First-principles data

CoVGe2 in P4/nmm, biaxial ε∥ = +1%, (001) plane by optB88-vdW => mean density of states in a window of roughly ±0.2 eV centred on EF 0.826 states/eV per atom, ΔE vs. the undeformed cell 2.341 meV atom⁻¹, avg. in-plane stress (+ = tension) 2.520 GPa